Calculated properties

formula & symmetry & system & functional & remark & result \\
\hline
hexagonal MoC & P-6m2, No. 187 & Ni replacing C, Δμi ≤ 0 and vacancy E_f ≥ 0 as the only bounds on the rich limits, no limits from other compounds & PBEsol on r²SCAN geometries & not checked against measurements & solution energy (Mo-rich, Ni from bulk Ni) 4.28 eV; solution energy (C-rich, Ni from bulk Ni) 4.73 eV \\
rearranged clean β-Si3N4(0001) following N → 3 Br substitution at 2.0 sites/nm² & - & 1.50 nm² supercell & r²SCAN+rVV10 & a rebuilt layer, which a real surface needn't reach & mean Bader charge (added Br bonded to 1 Si) -0.72 e; mean Br-Si bond length (added Br bonded to 1 Si) 2.197 Å \\
hafnon (HfSiO4) & - & N replacing O paired with Ti replacing Hf, charge 0, spin 1/2, about Cs symmetry, nucleus: O with 1 Si at 1.62 Å, 1 Hf at 2.09 Å and 1 Ti at 2.26 Å, 2.75 Å from the atom with the most spin, mean of 2 alike & hybrid DFT (HSE06) & - & isotropic ¹⁷O hyperfine coupling a -3.99 MHz; axial ¹⁷O hyperfine coupling b (A∥ = a + 2b) -2.36 MHz; quadrupole coupling eQVzz/h of ¹⁷O 3.19 MHz; field-gradient asymmetry η 0.63; net spin on the atom (in its Voronoi cell) 0.011 electrons; net s spin on the atom (in its PAW sphere) 0.001 electrons \\
a-InGaZnO (In:Ga:Zn = 5:1:6) & - & 90 O atoms, pristine structure from quench run 5 & HSE06 on r²SCAN geometries & such values missed their lab check; a learned potential made the glass & mean size of the quadrupole coupling C_Q of ¹⁷O (over all) 3.22 MHz; mean size of the quadrupole coupling C_Q of ¹⁷O (over the 24 bonded to 3 metals) 4.68 MHz; mean size of the quadrupole coupling C_Q of ¹⁷O (over the 66 bonded to 4 metals) 2.68 MHz \\
the reaction SiH3CH3* → CH3* + SiH3* on Si-terminated MnP-type RhSi(011) (axes b < a < c) precovered with 20.2 Rh per nm² & - & 1.58 nm² cell & r²SCAN+rVV10//rev-vdW-DF2 & not checked against measurements; it may split as it lands & reaction energy (each species adsorbed separately) -1.62 eV \\
InN(0001) with co-adsorbed H on surrounding sites & - & reaction B(C2H5)3(g) + NH2* → NH(B(C2H5)2)* + C2H6(g) (exchange with a surface group; the two bonds swap partners) at a surface In atom, 3/4 ML H, with an H-terminated In neighbour, 1.30 nm² supercell & r²SCAN+rVV10 & the surface rearranged as it relaxed & length of the new B-N bond in the product 1.41 Å \\
thermal ALD of RuSi on Ru/Si-terminated CsCl-type RuSi(110) from Ru(Me-amd)2(CO)2, then SiH3CH3 & - & doses: 10 Pa for 2 s then 100 Pa for 10 s, with 5 s purges, Me-amd: N,N'-dimethylacetamidinate & a mean-field microkinetic model on r²SCAN+rVV10//rev-vdW-DF2 (worse than guessing on published processes) & this model missed its lab check; growth from the precursor alone may be false; the model has no sink for the precursor's carbon, so any that stays limits growth; saturation is unsure, as dense layers rebuild the surface; no growth of RuSi, with solid Si3N4 favoured; that may be false, as this functional puts deposition too far uphill; not yet steady & net Ru growth per cycle (300 °C) 0.011 atoms/nm²; net Si growth per cycle (300 °C) 0.017 atoms/nm² \\
NO adlayer on the Ir(100) surface & - & supercell area of 1.19 nm² & r²SCAN+rVV10//rev-vdW-DF2 & a forced packing, past saturation & mean adsorption energy per adsorbate (negative if bound) (14.3 per nm²) -2.06 eV; mean adsorption energy per adsorbate (negative if bound) (15.1 per nm²) -1.81 eV \\
antipolar Pbca phase of HfO2 with Ba and W substituted on 3.12% and 3.12% of the cation sites, respectively & - & zero stress, one Hf30BaWO64 special quasirandom structure (SQS) & r²SCAN+rVV10 & - & effective coordination number of Ba 7.0; mean bond length of Ba 2.496 Å; effective coordination number of Hf 6.7; mean bond length of Hf 2.134 Å; effective coordination number of W 6.5; mean bond length of W 1.979 Å \\
hexagonal Si & P63/mmc, No. 194 & hexagonal-diamond structure, in tension along [2-1-10], other stresses relaxed & DFT (r2SCAN) & - & distance between the Si-Si neighbours that the load stretches most (at 0% tensile strain) 2.351 Å; distance between the Si-Si neighbours that the load stretches most (at 1% tensile strain) 2.360 Å; distance between the Si-Si neighbours that the load stretches most (at 2.5% tensile strain) 2.374 Å; distance between the Si-Si neighbours that the load stretches most (at 5% tensile strain) 2.399 Å; distance between the Si-Si neighbours that the load stretches most (at 7.5% tensile strain) 2.425 Å; distance between the Si-Si neighbours that the load stretches most (at 10% tensile strain) 2.451 Å \\
the aqueous cleavage of the Si-Si bond of Si(SiH3)(OH)2-SiH3 (a cluster model of silicon) by HF2⁻ & - & 1 further explicit water, etchant at 1 mol/L, associative path & PBE0-D3(BJ)/SMD//B3LYP-D4 & this method missed its lab check; the vibrations don't confirm a saddle; with so few waters the separated reactants lie too high, so the etchant seems too reactive & Gibbs energy of the first transition state relative to the separated reactants (Si-F forms, 25 °C) 46.9 kJ/mol \\
SiO2/Si(001) (model 3) & - & Si atom (bonded to 3 O at 1.61 to 1.62 Å and 1 Cl at 2.03 Å; bonded to the added Cl; 3.7 Å into the amorphous SiO2 from the interface) at an O dangling bond (backed by one Si) with Cl in place of the O (charge 0; 5.5 Å into the amorphous SiO2 from the interface) in a stack & r²SCAN ΔSCF on HSE06 geometries & atoms' shifts narrowly missed their lab check; one small model of the interface; the frozen core made Si's shifts 12% too large in test molecules & core-level Si 2p binding-energy shift (relative to the same atom without the defect) 0.43 eV \\
gas-phase ligand exchange Ti(CH3CH(CH3)O)4 + Si2H6 → TiH(CH3CH(CH3)O)3 + CH3CH(CH3)OSiH2SiH3 & - & - & r²SCAN-D4//ωB97X-D3(BJ) & not checked against measurements & reaction enthalpy at 298 K 79.7 kJ/mol \\
a-HfO2 surface at a coverage of 6.7 OH/nm² & - & band of the antisymmetric Hf-O stretch of OH bonded to two Hf (mixed with the Hf-O stretch of O bonded to two Hf; the lower in wavenumber of 2 such; 2 modes per cell) at the reacting site after the step O-HfCl3* + H2O → O-HfCl2(OH)* + HCl (earlier: HfCl4 binds at O-H and loses Cl as HCl), 1.2 nm² surface cell & rev-vdW-DF2 & one small patch, and a learned potential made the glass; the product may have lower forms & mean length of the stretching bonds 2.165 Å \\
a-InGaZnO (In:Ga:Zn = 5:1:3) & - & In atom (bonded to 5 O and 1 H; to 6 O without the defect; 2.18 Å from the defect) at an O vacancy holding one H (charge +1; as H on metal; the missing O was bonded to 2 In and 2 Zn; nearest metals Zn at 1.8 Å, In at 2.2 Å, In at 2.2 Å, Zn at 2.9 Å and Zn at 3.5 Å) & DFT (r2SCAN) & such values missed their lab check, which had only other elements; a learned potential made the glass; the sign means little, as η is near 1 & quadrupole coupling C_Q of ¹¹⁵In -198 MHz; field-gradient asymmetry η 0.94 \\
the aqueous oxidation of the In-P bond of In(OH)2(H2O)-PH2 (a cluster model of InP) by H2O2 & - & 2 further explicit waters, etchant at 1 mol/L, an alternative to the lowest path found, multistep oxidation & PBE0-D3(BJ)/SMD//B3LYP-D4 & this method missed its lab check; the metal has fewer neighbors than in many solids, so may react far more easily than its film; the metal may hold too few waters; ωB97M-V's barriers on metals are below measured ones & Gibbs energy barrier at 25 °C (largest rise from the reactants or any minimum reached first) 122.4 kJ/mol \\
HfZrO4 & Cmmm, No. 65 & Re replacing Hf & hybrid DFT (HSE06) & spin-orbit coupling matters here, and is left out; less sure for a partly filled d or f shell; the host's gap may be too narrow & transition level above valence band (0/-1) 4.47 eV; transition level below conduction band (0/-1) 0.89 eV; transition level above valence band (-1/-2) 5.02 eV; transition level below conduction band (-1/-2) 0.34 eV \\
α-cristobalite SiO2(101) with 4.9 F per nm², then modified (O replaced by 2 F: 3.7 per nm²) & - & recoil ejection of OSiF3 from the surface, kick along the outward normal to the group OSiF3 as a whole, which has 1 O-Si bond to the surface and whose O lies 2.54 Å below the highest atom, 1.63 nm² cell at 0 K & RPBE on r²SCAN geometries & not checked against measurements & frozen-atom removal energy (to take neutral OSiF3 far away with every atom frozen) 5.62 eV \\
gaseous dmamp & - & name: 1-dimethylamino-2-methyl-2-propoxyl radical & binary-encounter-Bethe (BEB) theory on G0W0 levels//ωB97X-D3(BJ) & not checked against measurements & electron-impact ionization rate coefficient (Maxwellian electrons, kT = 2 eV) 5.2e-16 m³/s; electron-impact ionization rate coefficient (Maxwellian electrons, kT = 3 eV) 4e-15 m³/s; electron-impact ionization rate coefficient (Maxwellian electrons, kT = 5 eV) 2.6e-14 m³/s; electron-impact ionization rate coefficient (Maxwellian electrons, kT = 10 eV) 1.4e-13 m³/s \\
amorphous GeSe & - & reaction Ge-Se + NH3 → Ge-NH2 + H-Se of one molecule with one Ge-Se bond, at one 2.43 Å bond picked for a low transition state, with the attacked Ge bonded to 2 Se and 2 Ge, and the leaving Se to 2 Ge at an angle of 94° to the bond & PBE0-D3(BJ) on r²SCAN+rVV10 geometries & a learned potential made the glass & computed gap of the cell at Γ (before the molecule comes) 1.99 eV; computed gap of the cell at Γ (with the molecule beside it, before it reacts) 1.97 eV; computed gap of the cell at Γ (in the product) 1.85 eV \\
Ru(CH2CHCHCH2)(CO)3 adsorbed on Ru(0001) precovered with 1.9 CH2CHCHCH2 per nm² & - & 1.59 nm² cell & optB88-vdW//rev-vdW-DF2 & the same calculation in rev-vdW-DF2 missed its lab check on clean surfaces; a ligand is bound by another atom than usual & adsorption energy (negative if bound) -3.89 eV; change in adsorption energy from the clean surface (positive if weaker) 0.11 eV \\
monoclinic InGaZnO4 & P2/m, No. 10 & Re replacing Ga, Ga and Zn ordered in rows, charge +2, spin 1, about Cs symmetry, nucleus: In with 6 O at 2.15 to 2.31 Å, 3.69 Å from the atom with the most spin & r²SCAN on HSE06 geometries & - & quadrupole coupling eQVzz/h of ¹¹⁵In 208 MHz; net spin on the atom (in its Voronoi cell) 0.006 electrons \\
interstitial H in amorphous In-Ga-Mg oxide (In:Ga:Mg = 1:1:1) & - & 154-atom sample no. 3, Fermi level at the conduction band minimum, against ½H2 & DD-PBE0 & a learned potential made the glass; not checked against measurements & formation energy at the most stable site (charge +1) -0.16 eV; formation energy at the most stable site (charge -1, counting only the hydride at -1) -0.01 eV \\
organosilicate glass (SiCOH) with one methyl group to three Si (modelled as Si30C10O55H30) & - & reaction Si-CH3 + H2S → Si-SH + CH4 of one molecule with one Si-CH3 bond, mean over 3 typical bonds & rev-vdW-DF2 on r²SCAN+rVV10 geometries & the same calculation in r2SCAN+rVV10 missed its lab check on reaction energies; the glass is a bond-switching model & reaction energy (from the free gas and the empty glass, with the by-product removed to the gas, negative if favourable) -0.57 eV \\
reaction [Fe(C2H5O7P2)(H2O)4]⁻(aq) ⇌ [Fe(C2H4O7P2)(H2O)4]²⁻(aq) + H⁺(aq) & - & ligand, in any protonation state: 1-hydroxyethane-1,1-diphosphonate & PBE0-D3(BJ)/SMD//B3LYP-D4 with no outer waters and a literature proton hydration energy & the same calculation in ωB97M-V/SMD missed its lab check; the method's mean absolute error on like measurements is 4.1 log units & pKa at 25 °C 11.6 \\
gas-phase dissociative electron attachment e⁻ + In(NH2)(NHtBu)2 → In(NH2)(NHtBu)⁻ + NHtBu & - & - & r²SCAN-D4//ωB97X-D3(BJ) & not checked against measurements & thermochemical threshold energy at 0 K 0.69 eV \\
diamond (C) & - & As at a substitutional site paired with N at a substitutional site, charge +1, spin 1/2, about Cs symmetry, nucleus: As with 1 N at 1.71 Å and 3 C at 1.77 to 1.78 Å, part of the defect, 2.71 Å from the atom with the most spin & hybrid DFT (HSE06) & - & quadrupole coupling eQVzz/h of ⁷⁵As 110 MHz; field-gradient asymmetry η 0.02; net spin on the atom (in its Voronoi cell) 0.004 electrons; net p spin on the atom (in its PAW sphere) -0.002 electrons; net d spin on the atom (in its PAW sphere) 0.002 electrons \\
gaseous WSF2 & - & name: difluorosulfidotungsten & binary-encounter-Bethe (BEB) theory on G0W0 levels//ωB97X-D3(BJ) & not checked against measurements & electron-impact ionization rate coefficient (Maxwellian electrons, kT = 2 eV) 4.4e-16 m³/s; electron-impact ionization rate coefficient (Maxwellian electrons, kT = 3 eV) 3e-15 m³/s; electron-impact ionization rate coefficient (Maxwellian electrons, kT = 5 eV) 1.7e-14 m³/s; electron-impact ionization rate coefficient (Maxwellian electrons, kT = 10 eV) 8e-14 m³/s \\
amorphous Ga-Zn oxide (Ga:Zn = 2:1) & - & O atom (bonded to 2 Ga and 1 Zn; 3.87 Å from the defect) at an O vacancy holding one H (charge +1; as H on metal; the missing O was bonded to 2 Ga and 1 Zn; nearest metals Ga at 1.7 Å, Zn at 2.0 Å, Ga at 2.5 Å, Zn at 2.9 Å and Ga at 3.1 Å) & DFT (r2SCAN) & such values missed their lab check; a learned potential made the glass; includes a lasting rearrangement of the glass & quadrupole coupling C_Q of ¹⁷O 5.41 MHz; field-gradient asymmetry η 0.32 \\
hexagonal MoTe2 & - & Ni replacing Mo & r²SCAN+rVV10 with HSE06 band edges & such peaks were too low in GaN; this method missed its lab check on levels & emission peak if radiative (electron capture at charge +1) 0.69 eV \\
OH-terminated bixbyite In2O3(111) with a bridging OH density of 3.4 nm⁻² & - & surface In atom (bonded to 5 O, and to F of the adsorbate; 1.4 Å below the adsorbate-free surface's top heavy atom; one of 2 alike) beside reacted MoF6 (split into F5MoO (with O from the slab, on In) and F (on In)), coverage 0.56 × 10¹⁴ cm⁻² & PBEsol ΔSCF on r²SCAN+rVV10 geometries & its lab check passed, but had no case like this; other products may be lower & core-level In 3d5/2 binding-energy shift (relative to the substrate's own line) 0.48 eV \\
SiO2 on 4H-SiC(0001) and (000-1) & - & Si atom (bonded to 3 C at 2.13 to 2.18 Å and 3 Si at 2.49 to 2.56 Å; 1.2 Å from the defect's centre; 3.4 Å into the 4H-SiC from the interface at the Si face (0001) of 4H-SiC) at a C vacancy (charge -2; 3.8 Å into the 4H-SiC from the interface at the Si face (0001) of 4H-SiC) in a stack & hybrid DFT (HSE06) & one small model of the interface & intrinsic-atomic-orbital (IAO) charge of Si (ground state) 0.52 e \\